We ran DFT-PBE on monoclinic Al1 As1 Ga1 In2 Sb3 in No. 6 (remark: doubtful: it includes the strain energy of another functional's geometry) and found that its mixing enthalpy with respect to R3m In$_{2}$GaAlAs$_{4}$ and R3m In$_{2}$GaAlSb$_{4}$ is 17.64 meV/atom.